Bi₂TeS₂ (C2/m, No. 12)
functional: HSE06
theoretical band gap: 0.75 eV

Cs2Se (Pnma)
functional: HSE06 under pressure (with r²SCAN+rVV10's cells and pressures)
HSE06 gap's slope with the logarithm of the volume: -2.89 eV
least direct HSE06 gap's slope with the logarithm of the volume: -3.80 eV

potassium indium tin sulfide KInSnS₄ (P2/m, No. 10)
functional: PBE
density: 3.43 g/cm³
cohesive energy: 3.38 eV/atom
lab value: KInSnS4 (trigonal): density 3.4399 g/cm³ (calculated from X-ray cell)

potassium manganese hydride K₃MnH₅ (I4/mcm, No. 140)
functional: r²SCAN+rVV10
energy of formation: -0.25 eV per atom